We ran r2SCAN+rVV10 on a (100)-oriented surface of PdPtSb2Se2 (space group Pca21) and found that its surface energy γ is 0.62 J m-2.

We ran DFT-r2SCAN on a (10-14)-oriented surface of Ca2IP (space group R-3m) and found that its surface energy γ is 0.44 J m-2.

We ran DFT-r2SCAN on the (130) surface of In18WN20 (space group Pmn21) and found that its surface energy γ is 1.37 J m-2.

We ran r2SCAN+rVV10 on a (001)-oriented surface of B2CsIr2 (space group I4/mmm) (remark: perhaps lowered by a distortion) and found that its surface energy γ is 0.34 J m-2.

When a (30-31)-oriented surface of ordered W0.25Mo0.75N (space group P63mc) is calculated with DFT-PBEsol, the surface energy γ is 2.37 J m-2.

When a (110)-oriented surface of GeIn2MgN4 (space group I-42m) is calculated with DFT-r2SCAN, the surface energy γ is 1.71 J m-2.

We ran DFT-r2SCAN on the (112) surface of Ca2GaTaO6 (space group P21/c) and found that its surface energy γ is 1.42 J m-2.

When a (102)-oriented surface of Cd2OSe (space group I-42d) is calculated with DFT-r2SCAN, the surface energy γ is 0.51 J m-2.